Relaxed structures from a DFT study of C on Si's site near the interface of SiO2 on the polar faces of 4H-SiC (model 3)

They can include metastable forms and reference structures, such as a clean host or a free molecule. Learned potentials proposed many of the starting structures, and made any amorphous part.

A periodic cell (C183H16O124Si237, charge -1, net moment 1 μB), relaxed in HSE06:
560
Lattice="10.6704 11.089 0 -11.524 11.089 0 -0.2774 0.1456 26.3739" pbc="T T T"
C 4.121 4.497 0.603
C 3.274 7.49 0.593
C 3.684 15.581 0.619
C 2.845 18.568 0.594
C 1.954 2.183 0.748
C -0.972 3.015 0.733
C 1.151 5.223 0.744
C -5.592 9.641 0.689
C 5.507 9.653 0.684
C -3.495 11.876 0.684
C 7.604 11.882 0.675
C -6.496 12.613 0.704
C 4.598 12.617 0.712
C -1.397 14.102 0.742
C -4.388 14.854 0.68
C 6.698 14.854 0.689
C 0.035 0.055 0.753
C -1.806 5.969 0.792
C -4.791 6.708 0.773
C 6.312 6.714 0.763
C 0.331 8.175 0.794
C -2.588 8.98 0.819
C 8.511 8.982 0.823
C -8.688 10.411 0.836
C 2.408 10.416 0.835
C -0.393 11.145 0.756
C 1.526 13.273 0.76
C 0.722 16.31 0.759
C -2.229 17.057 0.804
C -0.096 19.262 0.802
Si -7.812 13.841 1.236
Si 0.723 3.499 1.338
Si -2.255 4.244 1.327
Si 2.863 5.743 1.264
Si -6.091 7.938 1.313
Si 5.011 7.947 1.303
Si -6.913 10.884 1.288
Si 4.183 10.888 1.29
Si -1.756 12.354 1.287
Si 9.343 12.356 1.282
Si -4.789 13.117 1.316
Si 6.306 13.117 1.32
Si 3.281 13.839 1.253
Si -2.677 15.332 1.332
Si -5.676 16.073 1.303
Si 5.413 16.07 1.316
Si 2.433 16.828 1.279
Si -0.109 6.457 1.368
Si -3.073 7.205 1.354
Si 2.026 8.663 1.376
Si -0.871 9.447 1.413
Si -3.925 10.181 1.377
Si 7.175 10.187 1.372
Si 0.296 14.587 1.353
Si -0.535 17.546 1.381
Si -3.496 18.296 1.356
Si 1.601 19.747 1.38
Si -1.297 20.537 1.417
Si -9.9 11.635 1.625
Si 1.195 11.635 1.63
C 0.743 3.499 3.226
C -2.246 4.238 3.217
C 2.883 5.732 3.169
C -0.102 6.46 3.247
C -3.084 7.216 3.235
C -6.092 7.941 3.206
C 5.008 7.945 3.194
C -3.934 10.162 3.246
C 7.165 10.166 3.242
C -6.931 10.887 3.2
C 4.165 10.89 3.201
C -1.797 12.365 3.207
C 9.3 12.366 3.202
C -4.799 13.111 3.201
C 6.298 13.111 3.205
C -7.803 13.85 3.159
C 3.291 13.85 3.175
C 0.317 14.588 3.24
C -2.672 15.325 3.221
C -5.666 16.07 3.189
C 5.427 16.069 3.202
C 2.455 16.82 3.187
C -3.509 18.307 3.235
C 2.037 8.67 3.257
C -0.923 9.427 3.286
C -0.527 17.549 3.261
C 1.612 19.755 3.265
C -1.348 20.517 3.29
C -9.912 11.633 3.413
C 1.185 11.633 3.417
Si 2.456 4.001 3.818
Si -3.524 5.475 3.842
Si 4.583 6.218 3.82
Si 6.721 8.435 3.848
Si -3.088 13.598 3.842
Si 8.01 13.599 3.84
Si -6.09 14.346 3.816
Si 5.006 14.345 3.826
Si 2.028 15.091 3.837
Si -3.95 16.565 3.838
Si 4.153 17.305 3.84
Si 0.309 1.795 3.907
Si -0.534 4.737 3.859
Si 1.606 6.947 3.861
Si -1.374 7.697 3.881
Si -4.377 8.432 3.855
Si -7.357 9.17 3.868
Si 3.74 9.17 3.86
Si 0.764 9.887 3.947
Si -2.22 10.652 3.879
Si 8.877 10.655 3.878
Si -5.226 11.387 3.851
Si 5.871 11.387 3.851
Si -8.181 12.138 3.885
Si 2.914 12.137 3.892
Si -0.119 12.882 3.915
Si -0.963 15.826 3.869
Si 1.181 18.034 3.878
Si -1.8 18.787 3.885
Si 0.34 20.977 3.95
C 2.461 3.999 5.711
C -0.525 4.741 5.748
C -3.52 5.476 5.734
C 4.588 6.219 5.707
C 1.608 6.955 5.742
C -4.376 8.427 5.745
C 6.721 8.43 5.736
C 3.738 9.174 5.749
C -5.225 11.383 5.741
C 5.872 11.384 5.741
C -3.09 13.601 5.737
C 8.009 13.603 5.735
C -6.084 14.346 5.711
C 5.013 14.346 5.721
C 2.033 15.09 5.737
C -3.947 16.566 5.729
C 4.159 17.307 5.733
C 0.32 1.789 5.782
C -1.378 7.696 5.766
C -7.358 9.176 5.76
C 0.758 9.902 5.815
C -2.23 10.647 5.766
C 8.867 10.651 5.767
C -8.196 12.135 5.767
C 2.901 12.134 5.774
C -0.108 12.876 5.791
C -0.954 15.828 5.759
C 1.183 18.041 5.767
C -1.805 18.786 5.771
C 0.334 20.992 5.82
Si 2.887 5.722 6.339
Si -4.805 13.113 6.35
Si -5.661 16.076 6.339
Si 0.761 3.516 6.379
Si -2.231 4.244 6.357
Si -0.092 6.466 6.382
Si -3.087 7.2 6.371
Si -6.083 7.937 6.376
Si 5.014 7.935 6.36
Si 2.039 8.667 6.402
Si -0.954 9.414 6.415
Si -3.942 10.149 6.374
Si 7.154 10.149 6.372
Si -6.927 10.898 6.387
Si 4.17 10.892 6.384
Si -9.913 11.646 6.406
Si 1.184 11.639 6.41
Si -1.813 12.373 6.387
Si 9.287 12.378 6.387
Si 6.296 13.112 6.351
Si -7.786 13.865 6.361
Si 3.313 13.862 6.372
Si 0.329 14.602 6.391
Si -2.665 15.333 6.359
Si 5.439 16.073 6.352
Si 2.46 16.81 6.38
Si -0.524 17.554 6.392
Si -3.519 18.29 6.367
Si 1.614 19.76 6.415
Si -1.382 20.506 6.415
C -2.218 4.25 8.234
C 2.884 5.727 8.2
C 5.011 7.93 8.24
C -4.809 13.11 8.228
C 6.294 13.109 8.229
C -7.796 13.866 8.235
C 3.306 13.859 8.249
C -2.66 15.337 8.238
C -5.666 16.078 8.217
C 5.439 16.074 8.234
C -3.513 18.292 8.246
C -1.377 1.287 8.26
C 0.77 3.518 8.261
C -0.081 6.477 8.266
C -3.076 7.201 8.252
C -6.085 7.936 8.261
C 2.035 8.67 8.282
C -0.95 9.418 8.301
C -3.941 10.141 8.257
C 7.154 10.139 8.256
C -6.936 10.899 8.267
C 4.161 10.887 8.261
C -9.918 11.648 8.297
C 1.18 11.636 8.301
C -1.81 12.368 8.258
C 0.333 14.599 8.276
C 2.457 16.812 8.266
C -0.518 17.563 8.278
C 1.61 19.765 8.299
C -1.379 20.51 8.301
Si -3.932 3.755 8.834
Si -4.383 14.847 8.831
Si -0.106 0.06 8.93
Si 2.042 2.29 8.923
Si -0.934 3.015 8.878
Si 4.137 4.504 8.855
Si 1.206 5.247 8.89
Si -1.779 5.978 8.881
Si -4.782 6.713 8.866
Si 6.303 6.711 8.861
Si 3.305 7.422 8.889
Si 0.336 8.193 8.947
Si -2.651 8.915 8.922
Si 5.438 9.646 8.882
Si -5.654 9.664 8.887
Si -8.64 10.407 8.919
Si 2.46 10.385 8.92
Si -0.536 11.144 8.933
Si -3.521 11.874 8.862
Si 7.583 11.872 8.856
Si -6.53 12.641 8.874
Si 4.576 12.619 8.87
Si 1.614 13.365 8.921
Si -1.385 14.092 8.875
Si 3.728 15.575 8.887
Si 0.753 16.326 8.913
Si -2.229 17.069 8.88
Si 2.882 18.527 8.922
Si -0.098 19.285 8.945
Si -3.083 20.003 8.918
C -3.919 3.759 10.694
C -4.763 6.717 10.739
C -3.533 11.866 10.729
C 7.578 11.859 10.72
C 4.565 12.611 10.749
C -1.396 14.086 10.749
C -4.417 14.863 10.689
C -5.21 17.803 10.734
C -0.114 0.068 10.834
C -0.899 3.029 10.755
C 3.987 4.643 10.754
C 1.399 5.309 10.8
C -1.717 5.979 10.762
C 3.255 7.23 10.8
C -2.64 8.907 10.829
C 5.414 9.609 10.762
C -5.663 9.669 10.769
C 2.462 10.349 10.813
C -8.646 10.412 10.809
C -0.545 11.153 10.838
C -6.56 12.68 10.756
C -9.478 13.382 10.829
C 1.616 13.361 10.824
C 3.722 15.573 10.776
C 0.748 16.326 10.807
C -2.213 17.074 10.759
C 2.876 18.52 10.825
C -3.073 19.99 10.824
C 0.34 8.212 10.863
C -0.092 19.298 10.86
C 2.891 5.724 11.028
Si -2.188 4.256 11.311
Si -5.215 4.987 11.296
Si -4.823 13.126 11.275
Si 6.297 13.111 11.268
Si -2.678 15.343 11.301
Si -5.734 16.107 11.3
Si -1.418 1.312 11.413
Si 0.818 3.574 11.439
Si -3.042 7.153 11.428
Si -6.068 7.925 11.382
Si 4.978 7.85 11.395
Si -3.946 10.143 11.382
Si 7.14 10.128 11.371
Si -6.94 10.926 11.393
Si 4.166 10.868 11.389
Si 1.184 11.619 11.435
Si -9.92 11.658 11.441
Si -1.866 12.383 11.424
Si 0.302 14.598 11.404
Si -3.515 18.245 11.433
Si 0.008 6.475 11.476
Si 2.061 8.608 11.512
Si -9.047 8.699 11.485
Si -0.943 9.434 11.515
Si 3.333 13.86 11.464
Si -7.808 13.955 11.494
Si 2.446 16.789 11.468
Si -0.52 17.565 11.457
Si -1.382 20.529 11.506
C -2.175 4.265 13.133
C -5.24 4.993 13.108
C -4.819 13.088 13.08
C 6.287 13.094 13.072
C -2.638 15.352 13.119
C -5.715 16.075 13.105
C 7.134 10.117 13.236
C 0.735 3.54 13.322
C -3.066 7.108 13.345
C -6.07 7.886 13.252
C 5.009 7.863 13.263
C -3.961 10.114 13.254
C -6.918 10.898 13.277
C 4.188 10.878 13.27
C -9.927 11.682 13.32
C 1.18 11.674 13.312
C -1.92 12.395 13.346
C 9.181 12.403 13.321
C 0.272 14.61 13.281
C -0.046 6.495 13.381
C -9.018 8.723 13.414
C 3.366 13.872 13.44
C 2.435 16.768 13.423
C -0.498 17.58 13.374
C -3.516 18.196 13.354
C 2.084 8.698 13.452
C -0.943 9.463 13.47
C -7.749 13.892 13.476
C -1.38 20.552 13.461
Si 5.894 11.428 13.749
Si 0.234 1.813 13.832
Si -2.813 2.663 13.834
Si -4.353 8.352 13.823
Si 6.721 8.36 13.823
Si -5.206 11.43 13.763
Si -0.191 12.883 13.828
Si -3.258 13.751 13.845
Si 4.205 17.231 13.848
Si -0.557 4.778 13.896
Si -3.555 5.269 13.861
Si 4.595 6.124 13.949
Si -7.244 9.169 13.948
Si -8.181 12.134 13.928
Si 2.933 12.109 13.908
Si -5.898 14.395 13.871
Si 5.223 14.395 13.87
Si -1.03 15.853 13.872
Si -4.033 16.353 13.86
C 2.861 5.681 13.97
Si -1.374 7.678 13.999
Si 3.853 9.146 13.964
Si -10.299 9.991 14.048
Si -2.32 10.663 13.986
Si 8.771 10.677 13.97
Si 1.956 15.005 14.023
Si 1.217 18.088 14.022
Si -1.828 18.775 13.998
Si 0.813 9.983 14.063
Si 2.395 3.957 14.179
Si 1.643 6.983 14.164
C -3.935 3.734 15.082
C -4.376 14.818 15.08
O 0.015 1.8 15.438
O -4.389 8.244 15.448
O 6.744 8.363 15.449
O -5.074 11.649 15.38
O 6.022 11.669 15.361
O -0.334 12.963 15.44
O -0.824 4.861 15.535
O 5.235 6.023 15.49
H -1.428 7.653 15.477
O 2.995 11.939 15.533
O -1.326 15.927 15.506
O 4.419 17.02 15.46
H -1.836 18.749 15.48
O -6.866 9.138 15.578
O 4.239 9.139 15.599
O -2.641 10.68 15.621
O 8.46 10.72 15.605
O -8.148 11.919 15.552
O -10.09 10.189 15.696
O 0.995 10.283 15.703
O 1.618 14.737 15.656
O 1.345 18.284 15.661
O 2.003 3.469 15.763
O 1.433 7.392 15.783
H -3.926 3.724 16.166
H -4.379 14.829 16.164
Si -3.988 11.097 16.438
Si 7.116 11.141 16.424
Si 0.918 2.538 16.549
Si -5.543 8.736 16.468
Si 5.582 8.791 16.486
Si 0.585 13.749 16.501
Si -9.161 11.208 16.59
Si 1.961 11.272 16.582
Si 4.812 6.129 17.029
Si -0.523 4.851 17.122
Si -1.017 15.98 17.087
Si 4.28 17.13 17.054
O 3.238 6.029 17.235
Si 1.832 6.783 17.219
Si 1.432 17.848 17.215
O -4.796 9.939 17.257
O 6.308 10.011 17.273
O 1.283 12.559 17.325
O 7.48 12.333 17.436
O -9.949 12.404 17.365
O -0.111 3.334 17.515
O -5.881 7.524 17.483
O 5.301 7.598 17.537
O -3.614 12.268 17.468
O -0.425 14.529 17.494
O 0.154 16.97 17.487
O 2.747 16.969 17.479
O 0.746 5.686 17.598
O -8.373 10.51 17.807
O 2.695 10.536 17.807
O 5.072 15.942 17.789
O -6.054 16.007 17.856
O -1.702 5.533 18.011
O -2.198 16.583 18.025
O 1.395 18.934 18.415
O 1.84 7.787 18.495
Si -3.934 12.754 18.949
Si 7.182 12.763 18.939
O -4.516 14.258 18.973
O 6.62 14.275 19.018
Si -5.81 15.196 19.215
Si 5.301 15.192 19.197
Si -1.463 6.282 19.445
Si -8.522 10.531 19.416
Si 2.584 10.526 19.418
Si -1.9 17.358 19.444
O -1.011 18.731 19.438
O -0.586 7.658 19.452
O -7.065 14.265 19.638
O 4.049 14.261 19.63
O -4.997 11.769 19.688
O 6.107 11.779 19.665
Si 0.489 19.302 19.717
Si 0.916 8.21 19.755
O -9.94 9.823 19.835
O -2.546 12.715 19.785
O 8.575 12.664 19.761
O -7.271 9.626 19.929
O 3.843 9.616 19.905
O 1.171 9.82 19.852
O -2.93 6.69 19.964
O -3.349 17.769 20.009
O -8.469 12.029 20.052
O 2.646 12.022 20.06
O -5.114 5.228 20.327
O -0.714 5.192 20.396
O -5.51 16.268 20.385
O -1.117 16.262 20.363
O 5.867 7.838 20.535
O -5.219 7.879 20.495
Si -4.321 6.565 20.759
Si -7.688 13.267 20.757
Si 3.429 13.263 20.756
Si -4.743 17.625 20.801
Si -6.319 8.937 21.034
Si 4.777 8.929 21.029
O 1.332 7.635 21.223
O 0.948 18.711 21.168
Si -5.252 11.691 21.295
Si 5.862 11.685 21.273
Si 8.643 12.734 21.365
Si -2.488 12.792 21.39
O -5.511 10.159 21.747
O 5.598 10.154 21.721
O -6.514 12.62 21.668
O 4.611 12.622 21.66
O -1.624 3.127 21.806
Si -0.743 4.468 21.834
O -8.605 14.143 21.753
O 2.511 14.132 21.757
O -2.117 14.285 21.836
Si -1.165 15.582 21.823
O -7.271 8.12 22.043
O 3.799 8.154 22.047
O 9.692 11.685 21.991
O -1.417 11.763 22.014
O -3.936 12.337 21.981
O 7.186 12.312 21.959
O 2.802 5.714 22.105
O 2.368 16.78 22.094
O -3.968 6.402 22.334
Si 2.468 7.288 22.318
Si 2.055 18.359 22.296
O 0.706 4.16 22.447
O 0.275 15.214 22.423
O -4.388 17.464 22.377
Si 2.306 4.264 22.624
Si 1.873 15.333 22.62
O -1.491 5.46 22.842
O -1.852 16.654 22.798
O 8.788 9.587 23.28
O -2.351 9.658 23.279
Si -2.865 6.001 23.43
Si 9.508 11.029 23.447
Si -3.253 17.064 23.441
Si -1.602 11.083 23.459
O 2.026 7.606 23.88
O 1.613 18.674 23.861
O -11.22 11.041 24.121
O -0.132 11.059 24.125
O 2.725 4.193 24.203
O 2.264 15.273 24.207
O -2.399 7.29 24.266
O -2.887 18.336 24.346
Si -3.02 8.742 24.43
Si -3.454 19.815 24.444
O -3.442 4.995 24.524
O -4.622 8.605 24.549
O 6.463 8.661 24.53
O -2.505 11.937 24.48
O 8.586 11.875 24.456
O -3.723 15.949 24.482
O 4.813 15.138 24.641
O -6.23 15.252 24.613
O -7.114 9.082 24.698
O 3.969 9.119 24.699
O -5.127 11.079 24.683
O 5.935 11.142 24.688
O -4.432 13.496 24.684
O 6.789 13.553 24.671
O 4.081 6.415 24.77
O 3.657 17.463 24.773
Si 3.924 4.832 25.111
Si -7.914 7.708 25.058
Si 3.178 7.741 25.065
Si 3.473 15.884 25.123
Si -5.698 9.654 25.212
Si 5.386 9.699 25.204
Si -3.941 12.074 25.209
Si 7.168 12.093 25.196
Si -4.762 14.96 25.202
Si 6.309 14.968 25.214
Si -10.702 11.485 25.575
Si 0.392 11.494 25.579
O 1.363 1.966 25.723
O 0.935 13.062 25.733
O -2.541 9.415 25.81
O 8.558 9.409 25.814
O -9.354 10.555 25.803
O 1.74 10.563 25.802
H -1.219 3.182 26.01
H 0.818 5.36 26.02
H 6.055 6.864 26.043
H -6.762 12.739 25.98
H 4.325 12.749 25.988
H -1.638 14.271 26.019
H 0.391 16.447 26.035
H -2.057 6.134 26.077
H -5.05 6.852 26.053
H 0.051 8.335 26.072
H -2.473 17.22 26.09
H -0.376 19.417 26.08
